Calculated properties

Mo3PdPtN(1 1 0) surface in P213 | r²SCAN | electron work function 4.56 eV
Ho2Cu2Zn in P4/mbm, (301) surface | r²SCAN | electron work function 3.36 eV
LiIr4Al3 in I4/mmm, (116) surface | r²SCAN | electron work function 4.52 eV
Fe4Rh3(3 1 0) surface in C2/m | r²SCAN | electron work function 4.29 eV
Nb3N2(01-12) surface in R-3c | r²SCAN | electron work function 3.29 eV
indium monotelluride(1 0 0) surface in Fm-3m | RPBE | electron work function 4.46 eV
Y4TeS2 in R-3m, (0001) surface | r²SCAN | electron work function 3.45 eV
ScZr2Bi(0 1 0) surface in Cmcm | r²SCAN | electron work function 2.95 eV
ScTeSe4 in C2/m, (20-1) surface | r²SCAN+rVV10 | electron work function 5.11 eV
Cu2PtGa(2 1 2) surface in P4/mmm | r²SCAN | electron work function 4.68 eV
La13Ga2(2 1 2) surface in P-1 | r²SCAN | electron work function 3.12 eV
PdAu(01-12) surface in R-3m | r²SCAN+rVV10 | electron work function 5.40 eV
V3Si2(2 0 1) surface in P4/mbm | GGA-PBEsol | electron work function 4.75 eV
UCoAs2 in P4/nmm, (103) surface | r²SCAN | electron work function 4.11 eV
Na2Ni3O5(1 1 3) surface in C2/m | r²SCAN+U+rVV10 | electron work function 4.57 eV
Hf2Nb2C3(2 0 1) surface in C2/m | GGA-PBEsol | electron work function 3.58 eV
La4Pt3Te in P63/mmc, (11-28) surface | r²SCAN+rVV10 | electron work function 2.97 eV
NiZr2N2(0 0 1) surface in I4/mmm, spin-unpolarized | r²SCAN | electron work function 3.02 eV
Fe7Ni3 in C2/m, (20-1) surface | r²SCAN | electron work function 4.41 eV
AlHf6N3(1 0 0) surface in P21/m | r²SCAN | electron work function 3.80 eV
Y7Pt3 in P63mc, (10-10) surface | r²SCAN | electron work function 2.92 eV
TiMo7(1 1 3) surface in P4/mmm | r²SCAN | electron work function 4.23 eV
Ti2MoIr(2 1 1) surface in Fm-3m | r²SCAN+rVV10 | electron work function 4.05 eV
Y4AlN3(10-12) surface in P63/mmc | r²SCAN+rVV10 | electron work function 2.87 eV